{"compound": "Hf4Zr3", "space_group": "P63/m", "method": "r2SCAN", "shortest Hf–Hf bond length [angstrom]": 3.14, "shortest Hf–Zr distance [angstrom]": 3.16}
{"compound": "lanthanum ruthenium antimonide (LaRuSb3)", "space_group": "Pbcm", "method": "r²SCAN+rVV10", "shortest Ru–Sb distance [angstrom]": 2.69, "shortest Sb–Sb bond length [angstrom]": 3.04, "shortest La–Sb distance [angstrom]": 3.28}
{"compound": "rubidium thallium manganese chloride (RbTl3Mn2Cl9)", "space_group": "P-3m1", "method": "r²SCAN+U+rVV10", "shortest Mn–Cl distance [angstrom]": 2.36, "shortest Rb–Cl distance [angstrom]": 3.19, "shortest Tl–Cl distance [angstrom]": 3.24}
{"compound": "Ba-Au-Zn compound Ba5Au5Zn2", "space_group": "C2/m", "method": "r2SCAN", "shortest Au–Zn distance [angstrom]": 2.61, "shortest Au–Au bond length [angstrom]": 3.31, "shortest Ba–Au distance [angstrom]": 3.37, "shortest Ba–Zn distance [angstrom]": 3.42}
{"compound": "C8N2F4", "space_group": "P2_12_12_1", "method": "r²SCAN+rVV10", "shortest C–N distance [angstrom]": 1.16, "shortest C–F distance [angstrom]": 1.32, "shortest C–C bond length [angstrom]": 1.38}
{"compound": "SbI2Cl", "space_group": "Imm2", "method": "r²SCAN+rVV10", "shortest Sb–Cl distance [angstrom]": 2.40, "shortest Sb–I distance [angstrom]": 3.03}
{"compound": "silver nickel fluoride (Ag4NiF6)", "space_group": "P4/mnc", "method": "r²SCAN+U", "shortest Ni–F distance [angstrom]": 1.98, "shortest Ag–F distance [angstrom]": 2.46}
{"compound": "strontium europium technetium hydride (SrEuTcH6)", "space_group": "F-43m", "method": "r2SCAN", "shortest Tc–H distance [angstrom]": 1.78, "shortest Eu–H distance [angstrom]": 2.67, "shortest Sr–H distance [angstrom]": 2.67}